Simulation summary

The 99Ru Mössbauer effect in MgRuCuZn intermetallic (space group Pmmm) was studied in r²SCAN, where its Ru isomer shift relative to Ru metal equals -0.58 mm/s, its Ru quadrupole coupling constant equals 0.12 mm/s, its zz component of the Ru electric-field-gradient tensor in its principal axis system equals 1.53 ×10²¹ V/m² and its EFG asymmetry (Ru) equals 0.85.
The 99Ru Mössbauer effect in ScZr2Ru intermetallic (space group P4mm) was studied in r²SCAN, where its Ru isomer shift relative to Ru metal equals -0.03 mm/s, its Ru quadrupole coupling constant equals 0.20 mm/s, its zz component of the Ru electric-field-gradient tensor in its principal axis system equals 2.64 ×10²¹ V/m² and its EFG asymmetry (Ru) equals 0.00.
The 99Ru Mössbauer spectrum of Sc2RuGe (space group P4/mmm) was studied in r²SCAN, where its Ru isomer shift relative to Ru metal equals -0.13 mm/s, its Ru quadrupole coupling constant equals -0.10 mm/s, its zz component of the Ru electric-field-gradient tensor in its principal axis system equals -1.23 ×10²¹ V/m² and its EFG asymmetry (Ru) equals 0.00.
The 99Ru Mössbauer effect in titanium ruthenium palladium antimonide Ti2RuPdSb2 (space group I-42d) was studied in r²SCAN, where its Ru isomer shift relative to Ru metal equals -0.24 mm/s, its Ru quadrupole coupling constant equals 0.06 mm/s, its zz component of the Ru electric-field-gradient tensor in its principal axis system equals 0.73 ×10²¹ V/m² and its EFG asymmetry (Ru) equals 0.00.
Within r²SCAN, the 99Ru Mössbauer effect in LaRu2Al3 intermetallic (space group Cmcm) is found to have a Ru isomer shift relative to Ru metal of -0.26 mm/s, a Ru quadrupole coupling constant of -1.03 mm/s, a zz component of the Ru electric-field-gradient tensor in its principal axis system of -13.3 ×10²¹ V/m² and an EFG asymmetry (Ru) of 0.11.
The 99Ru Mössbauer effect in LaRuIr2Al4 intermetallic (space group R-3m) was studied in r²SCAN, where its Ru isomer shift relative to Ru metal equals -0.51 mm/s, its Ru quadrupole coupling constant equals -0.17 mm/s, its zz component of the Ru electric-field-gradient tensor in its principal axis system equals -2.24 ×10²¹ V/m² and its EFG asymmetry (Ru) equals 0.00.
Within r2SCAN+rVV10, the 99Ru Mössbauer effect in ruthenium iridium antimonide RuIrSb6 (space group C2/m) is found to have a Ru isomer shift relative to Ru metal of -0.47 mm/s, a Ru quadrupole coupling constant of 0.31 mm/s, a zz component of the Ru electric-field-gradient tensor in its principal axis system of 4.00 ×10²¹ V/m² and an EFG asymmetry (Ru) of 0.14.
The 99Ru Mössbauer effect in Y5Ru2Ga intermetallic (space group I4/mcm) was studied in r²SCAN, where its Ru isomer shift relative to Ru metal equals 0.24 mm/s, its Ru quadrupole coupling constant equals -0.49 mm/s, its zz component of the Ru electric-field-gradient tensor in its principal axis system equals -6.30 ×10²¹ V/m² and its EFG asymmetry (Ru) equals 0.00.
Within r²SCAN, the 99Ru Mössbauer effect in Y3Ru2Ga3 intermetallic (space group Cmcm) is found to have a Ru isomer shift relative to Ru metal of -0.30 mm/s, a Ru quadrupole coupling constant of 0.38 mm/s, a zz component of the Ru electric-field-gradient tensor in its principal axis system of 4.94 ×10²¹ V/m² and an EFG asymmetry (Ru) of 0.12.
Within r²SCAN, the 99Ru Mössbauer effect in Zr3Co2RuGa3 intermetallic (space group P-62m) is found to have a Ru isomer shift relative to Ru metal of -0.34 mm/s, a Ru quadrupole coupling constant of 1.13 mm/s, a zz component of the Ru electric-field-gradient tensor in its principal axis system of 14.6 ×10²¹ V/m² and an EFG asymmetry (Ru) of 0.00.
The 99Ru Mössbauer effect in molybdenum ruthenium nitride Mo3Ru2N (space group P4_132) was studied in r²SCAN, where its Ru isomer shift relative to Ru metal equals 0.11 mm/s, its Ru quadrupole coupling constant equals -0.07 mm/s, its zz component of the Ru electric-field-gradient tensor in its principal axis system equals -0.92 ×10²¹ V/m² and its EFG asymmetry (Ru) equals 0.00.
The 99Ru Mössbauer effect in La8RuRh3 intermetallic (space group C222) was studied in r²SCAN, where its Ru isomer shift relative to Ru metal equals 0.40 mm/s, its Ru quadrupole coupling constant equals 0.11 mm/s, its zz component of the Ru electric-field-gradient tensor in its principal axis system equals 1.37 ×10²¹ V/m² and its EFG asymmetry (Ru) equals 0.00.
The 99Ru Mössbauer spectrum of Pr3Ru2Ge2 (space group Pbcm) was studied in r²SCAN, where its Ru isomer shift relative to Ru metal equals -0.23 mm/s, its Ru quadrupole coupling constant equals 1.17 mm/s, its zz component of the Ru electric-field-gradient tensor in its principal axis system equals 15.1 ×10²¹ V/m² and its EFG asymmetry (Ru) equals 0.44.
The 99Ru Mössbauer effect in MgRuZn2 intermetallic (space group P4/mmm) was studied in r²SCAN, where its Ru isomer shift relative to Ru metal equals -0.63 mm/s, its Ru quadrupole coupling constant equals 0.27 mm/s, its zz component of the Ru electric-field-gradient tensor in its principal axis system equals 3.52 ×10²¹ V/m² and its EFG asymmetry (Ru) equals 0.00.
The 99Ru Mössbauer effect in RuPdPt6 intermetallic (space group P4/mmm) was studied in r²SCAN, where its Ru isomer shift relative to Ru metal equals -0.39 mm/s, its Ru quadrupole coupling constant equals 0.11 mm/s, its zz component of the Ru electric-field-gradient tensor in its principal axis system equals 1.43 ×10²¹ V/m² and its EFG asymmetry (Ru) equals 0.52.